According to r²SCAN, an O atom (bonded to 2 In and 2 Zn; 3.72 Å from the defect) at an O vacancy holding one H (charge +1; as H on metal; the missing O was bonded to 2 In and 2 Zn; nearest metals Zn at 1.9 Å, Zn at 2.0 Å, In at 2.2 Å, In at 2.4 Å and Ga at 3.3 Å) in amorphous 5:1:3 indium-gallium-zinc oxide (remark: such values missed their lab check; a learned potential made the glass) has an oxygen-17 quadrupolar coupling C_Q of -1.69 MHz and an asymmetry η_Q of the quadrupole coupling tensor of 0.40.
According to LAK on r²SCAN geometries, an O atom (bonded to 1 In and 2 Ga; 2.56 Å from the defect) at an O vacancy holding one H (charge -1; as H on metal; the missing O was bonded to 1 In, 1 Ga and 1 Zn; nearest metals Ga at 1.7 Å, Zn at 1.7 Å, In at 2.4 Å, Ga at 2.6 Å and In at 2.9 Å) in amorphous InGaZnO4 (remark: such values missed their lab check; a learned potential made the glass; it may ionize in a larger cell; metals trap two of the electrons, and in HSE06 such forms are almost never as stable as charge +1) has an oxygen-17 quadrupolar coupling C_Q of 5.18 MHz.
At the r²SCAN level, an O atom (bonded to 1 Ga and 3 Zn at 1.88 to 2.11 Å) (the higher in coupling of 2 such) in amorphous Ga-Zn-O with Ga:Zn = 1:1 (quenched structure 4, no defects) (remark: such values missed their lab check; a learned potential made the glass) shows an oxygen-17 quadrupolar coupling C_Q of 2.33 MHz and an asymmetry η_Q of the quadrupole coupling tensor of 0.19.
According to r²SCAN, an O atom (bonded to 4 Zn; 2.69 Å from the defect) at interstitial H (charge -1; as a hydroxyl; nearest metals Zn at 2.4 Å, Zn at 2.6 Å, Zn at 2.7 Å, Zn at 2.7 Å and Zn at 2.7 Å) in amorphous Ga-Zn-O with Ga:Zn = 1:5 (remark: such values missed their lab check; a learned potential made the glass; metals trap two of the electrons, and in HSE06 such forms are almost never as stable as charge +1; includes a lasting rearrangement of the glass) has an oxygen-17 quadrupolar coupling C_Q of 3.37 MHz and an asymmetry η_Q of the quadrupole coupling tensor of 0.56.
According to LAK on r²SCAN geometries, an O atom (bonded to 2 Ga and 1 Zn; to 2 Ga without the defect; 3.05 Å from the defect) at interstitial H (charge +1; as a hydroxyl; nearest metals Ga at 2.4 Å, Ga at 2.6 Å, Zn at 2.6 Å, Ga at 2.6 Å and Zn at 3.2 Å) in amorphous Ga-Zn-O with Ga:Zn = 2:1 (remark: such values missed their lab check; a learned potential made the glass) has an oxygen-17 quadrupolar coupling C_Q of 5.80 MHz.
According to HSE06 on r²SCAN geometries, an O atom (bonded to 2 In and 2 Ga; 3.70 Å from the defect) at interstitial H (charge -1; as a hydroxyl; nearest metals Ga at 2.4 Å, Ga at 2.5 Å, Ga at 2.6 Å, Ga at 2.6 Å and In at 2.8 Å) in amorphous In-Ga-O with In:Ga = 1:2 (remark: such values missed their lab check; a learned potential made the glass; metals trap two of the electrons, and in HSE06 such forms are almost never as stable as charge +1; includes a lasting rearrangement of the glass) has an oxygen-17 quadrupolar coupling C_Q of -2.85 MHz.
At the HSE06 on r²SCAN geometries level, an O atom (bonded to 2 In and 1 Ga; 3.99 Å from the defect) at interstitial H (charge -1; as a hydroxyl; nearest metals Zn at 2.2 Å, Zn at 2.4 Å, Zn at 2.5 Å, In at 3.0 Å and In at 3.1 Å) in amorphous 3:2:1 indium-gallium-zinc oxide (remark: such values missed their lab check; a learned potential made the glass; the structure isn't a minimum in HSE06; it may ionize in a larger cell; metals trap two of the electrons, and in HSE06 such forms are almost never as stable as charge +1) shows an oxygen-17 quadrupolar coupling C_Q of 5.60 MHz.
According to HSE06 on r²SCAN geometries, an O atom (bonded to 3 In and 1 Zn; 2.98 Å from the defect) at interstitial H (charge -1; as a hydroxyl; nearest metals Zn at 2.4 Å, In at 2.6 Å, In at 2.9 Å, In at 3.0 Å and In at 3.0 Å) in amorphous In-Zn-O with In:Zn = 5:1 (remark: such values missed their lab check; a learned potential made the glass; the structure isn't a minimum in HSE06; it may ionize in a larger cell; metals trap two of the electrons, and in HSE06 such forms are almost never as stable as charge +1; includes a lasting rearrangement of the glass) has an oxygen-17 quadrupolar coupling C_Q of 2.68 MHz.
At the LAK on r²SCAN geometries level, an O atom (bonded to 2 In and 1 Zn; to 2 In and 2 Zn without the defect; 2.97 Å from the defect) at an O vacancy holding two H (charge 0; as two H on metals; the missing O was bonded to 2 In and 2 Zn; nearest metals Zn at 2.0 Å, In at 2.1 Å, Zn at 2.5 Å, In at 2.7 Å and In at 3.4 Å) in amorphous In-Zn-O with In:Zn = 1:1 (remark: such values missed their lab check; a learned potential made the glass; the structure isn't a minimum in HSE06) shows an oxygen-17 quadrupolar coupling C_Q of -3.72 MHz.
At the HSE06 on r²SCAN geometries level, an O atom (bonded to 3 Ga at 1.82 to 1.98 Å) in amorphous In-Ga-Zn oxide (In:Ga:Zn = 1:2:1) (defect-free, quenched sample 8) (remark: such values missed their lab check; a learned potential made the glass) shows an oxygen-17 quadrupolar coupling C_Q of -2.87 MHz.
According to HSE06 on r²SCAN geometries, an O atom (bonded to 3 In and 1 Ga at 2.03 to 2.21 Å) in amorphous In-Ga-O with In:Ga = 2:1 (quenched structure 5, no defects) (remark: such values missed their lab check; a learned potential made the glass) has an oxygen-17 quadrupolar coupling C_Q of -1.71 MHz.
At the HSE06 on r²SCAN geometries level, an O atom (bonded to 1 In and 2 Ga; 3.61 Å from the defect) at interstitial H (charge -1; as a hydroxyl; nearest metals Ga at 2.5 Å, In at 2.6 Å, In at 2.7 Å, In at 3.0 Å and In at 3.2 Å) in amorphous 2:3:1 indium-gallium-zinc oxide (remark: such values missed their lab check; a learned potential made the glass; it may ionize in a larger cell; metals trap two of the electrons, and in HSE06 such forms are almost never as stable as charge +1) shows an oxygen-17 quadrupolar coupling C_Q of 5.90 MHz.